First-principles data

| Compound | Space group | Case | Theory | Result |
|---|---|---|---|---|
| skutterudite Ge₃Ir₂S₃ | - | - | a photovoltaic cell's simulation (drift-diffusion, with HSE06's gap and AMSET on r²SCAN's bands) | cell efficiency in sunlight 10.8 %; fill factor in sunlight 77 %; short-circuit current per watt in sunlight 167 mA/W; open-circuit voltage in sunlight 0.83 V |
| orthorhombic titanium tin oxide Ti₂SnO₆ | #60 | light: sun, lifetime: 1, gap: HSE06, bands: semilocal | a photovoltaic cell's simulation (drift-diffusion, with HSE06's gap and AMSET on r²SCAN+U's bands) | cell efficiency in sunlight 0 % |
| chalcopyrite CdSiAs2 | I-42d | light: sun, lifetime: 1, gap: HSE06, bands: semilocal | a photovoltaic cell's simulation (drift-diffusion, with HSE06's gap and AMSET on r²SCAN's bands) | cell efficiency in sunlight 18.3 %; open-circuit voltage in sunlight 0.77 V; short-circuit current per watt in sunlight 307 mA/W; fill factor in sunlight 78 % |
| PS2 | P21 | - | a photovoltaic cell's simulation (drift-diffusion, with HSE06's gap and AMSET on r²SCAN's bands) | cell efficiency in sunlight 8.5 %; fill factor in sunlight 79 %; short-circuit current per watt in sunlight 70 mA/W; open-circuit voltage in sunlight 1.53 V |